Computed values

HSE06 run on KCaSbI6 [P312] finished: theoretical minimum direct energy gap = 3.14 eV, theoretical Eg (with SOC) = 2.74 eV, theoretical smallest direct gap including spin–orbit coupling (SOC) = 2.77 eV
GW (G₀W₀@r2SCAN) run on monoclinic LaS₂ finished: theoretical minimum direct energy gap = 2.16 eV, quasiparticle residue at the top of the valence band = 0.76, renormalisation factor Z at the conduction-band minimum = 0.80, theoretical Eg (with SOC) = 1.57 eV, theoretical smallest direct gap including spin–orbit coupling (SOC) = 2.16 eV
HSE06 run on LiInTeS [Cc] finished: theoretical minimum direct energy gap = 2.40 eV, theoretical Eg (with SOC) = 2.30 eV, theoretical smallest direct gap including spin–orbit coupling (SOC) = 2.30 eV
HSE06 run on Tl₂B₄O₇ [P1̄] finished: theoretical minimum direct energy gap = 4.28 eV, theoretical Eg (with SOC) = 4.02 eV, theoretical smallest direct gap including spin–orbit coupling (SOC) = 4.09 eV
HSE06 run on CePO4 [P6222] finished: theoretical minimum direct energy gap = 4.74 eV
HSE06 run on KCuFe2Cl8 [P-3] finished: theoretical minimum direct energy gap = 1.92 eV
HSE06 run on NaPuVF₆ [P3̄1c] finished: theoretical minimum direct energy gap = 2.73 eV
HSE06 run on Li₂TlCrBr₆ [R3] finished: theoretical minimum direct energy gap = 2.42 eV, theoretical Eg (with SOC) = 2.23 eV
HSE06 run on Ba₃MnMo₂O₉ [C2] finished: theoretical minimum direct energy gap = 0.90 eV
HSE06 run on ordered Mg₀.₂Hg₀.₄Cd₀.₄Te [I4̄m2] finished: theoretical minimum direct energy gap = 1.05 eV, theoretical Eg (with SOC) = 0.76 eV, theoretical smallest direct gap including spin–orbit coupling (SOC) = 0.76 eV
HSE06 run on C₆H₄N₂S₃ [Cc] finished: theoretical minimum direct energy gap = 3.93 eV, theoretical Eg (with SOC) = 3.91 eV
HSE06 run on AgZn₂AlSe₄ [I4̄2m] finished: theoretical minimum direct energy gap = 2.21 eV, theoretical Eg (with SOC) = 2.15 eV
HSE06 run on AgPdIO6 [P-31c] finished: theoretical minimum direct energy gap = 2.12 eV, theoretical Eg (with SOC) = 1.92 eV, theoretical smallest direct gap including spin–orbit coupling (SOC) = 2.08 eV
HSE06 run on SrErCuTe₃ [Cmcm] (remark: 4f levels left out) finished: theoretical minimum direct energy gap = 1.49 eV, theoretical Eg (with SOC) = 0.99 eV, theoretical smallest direct gap including spin–orbit coupling (SOC) = 1.30 eV
HSE06 run on NaCu2SbCl6 [R-3] finished: theoretical minimum direct energy gap = 3.51 eV, theoretical Eg (with SOC) = 3.11 eV, theoretical smallest direct gap including spin–orbit coupling (SOC) = 3.32 eV
HSE06 run on CsRuBr₆ [F4̄3m] finished: theoretical minimum direct energy gap = 0.95 eV
HSE06 run on Tl₂PbSnF₆ [P1] finished: theoretical minimum direct energy gap = 4.21 eV, theoretical Eg (with SOC) = 3.65 eV, theoretical smallest direct gap including spin–orbit coupling (SOC) = 4.06 eV
HSE06 run on Tl₃Zn₂MnF₉ [P3̄m1] finished: theoretical minimum direct energy gap = 4.71 eV, theoretical Eg (with SOC) = 4.43 eV
HSE06 run on TlCeS₂ [R3̄m] finished: theoretical minimum direct energy gap = 3.21 eV
HSE06 run on Cs3Ce2ScS6 [C2/m] finished: theoretical minimum direct energy gap = 2.70 eV
HSE06 run on NaVF₃ [Pnma] finished: theoretical minimum direct energy gap = 3.62 eV
HSE06 run on RbTl₂InCl₄ [P2/m] finished: theoretical minimum direct energy gap = 2.78 eV, theoretical Eg (with SOC) = 2.63 eV, theoretical smallest direct gap including spin–orbit coupling (SOC) = 2.63 eV
HSE06 run on NbTeBr₃ [P2/c] finished: theoretical minimum direct energy gap = 1.68 eV, theoretical Eg (with SOC) = 1.54 eV, theoretical smallest direct gap including spin–orbit coupling (SOC) = 1.66 eV
HSE06 run on Cs₂Pb₂S₃ [P2₁/c] finished: theoretical minimum direct energy gap = 2.23 eV, theoretical Eg (with SOC) = 1.34 eV, theoretical smallest direct gap including spin–orbit coupling (SOC) = 2.00 eV